r²SCAN+D3(BJ) gives trigonal HfVSe₂Te₂ in P3m1, #156 an enthalpy of formation of -0.92 eV atom⁻¹.
LDA gives monoclinic Ag₂HgSiSe₃Te in Cm, #8 (remark: doubtful: it includes the strain energy of another functional's geometry) an enthalpy of formation of -0.14 eV atom⁻¹.